Computed values

xenotime HoO₄P
functional: B3LYP
highest phonon at Γ with LO-TO splitting: 1180 cm⁻¹

rock-salt PbTe (space group Fm-3m)
functional: r2SCAN+D3
highest phonon at Γ with LO-TO splitting: 118 cm⁻¹
LO phonon at Γ: 118 cm⁻¹
lab value: zone-centre LO phonon = 112 cm⁻¹

KV4O10 (space group Cmcm)
functional: vdW-DF3-opt2
remark: the same as without the splitting, since it is a metal in vdW-DF3-opt2
highest phonon at Γ with LO-TO splitting: 1046 cm⁻¹

NaCl-type InTe
functional: vdW-DF3-opt2
remark: the same as without the splitting, since it is a metal in vdW-DF3-opt2
highest phonon at Γ with LO-TO splitting: 86.3 cm⁻¹

wurtzite GaN
functional: r2SCAN+D4
highest phonon at Γ with LO-TO splitting: 747 cm⁻¹
lab value: zone-centre LO phonon = 91 meV (wurtzite, 298 K)

rocksalt SYb
functional: MS2
remark: the same as without the splitting, since it is a metal in MS2
highest phonon at Γ with LO-TO splitting: 242 cm⁻¹
lab value: zone-centre LO phonon = 276 cm⁻¹ (77 K, IR)

magnetite (Fe3O4) (space group Fd-3m)
functional: RPBE
remark: the same as without the splitting, since it is a metal in RPBE
highest phonon at Γ with LO-TO splitting: 581 cm⁻¹

Nd2Zr2O7 (space group Fd-3m)
functional: PBEsol
highest phonon at Γ with LO-TO splitting: 742 cm⁻¹

Cr₂O₄Zn (space group Fd-3m, cubic)
functional: r2SCAN+D4
remark: with HSE06's ε∞
highest phonon at Γ with LO-TO splitting: 720 cm⁻¹

SSiZr (space group P4/nmm, tetragonal)
functional: B3LYP
remark: the same as without the splitting, since it is a metal in B3LYP
highest phonon at Γ with LO-TO splitting: 336 cm⁻¹

B1 MgS
functional: r2SCAN+D3
highest phonon at Γ with LO-TO splitting: 415 cm⁻¹
LO phonon at Γ: 415 cm⁻¹
lab value: zone-centre LO phonon = 430 cm⁻¹ (NaCl type)

alpha-ClCs
functional: revPBE+D3
highest phonon at Γ with LO-TO splitting: 148 cm⁻¹
LO phonon at Γ: 148 cm⁻¹
lab value: zone-centre LO phonon = 168 cm⁻¹